## YLuO3 (Pnma)
DFT (PBEsol) results
remark: without LO-TO splitting
ω_max(Γ): 648 1/cm

## LaEr2NC2 (P-3m1, #164)
MACE-MPA-0 (machine-learned potential) results
remark: without LO-TO splitting
ω_max(Γ): 412 1/cm

## ScZrPd6 (P4/mmm, #123)
PET-OMat-S (machine-learned potential) results
remark: without LO-TO splitting
ω_max(Γ): 197 1/cm

## Ti2PtNiGe2 (P-4m2, #115)
r2SCAN meta-GGA results
remark: without LO-TO splitting
ω_max(Γ): 298 1/cm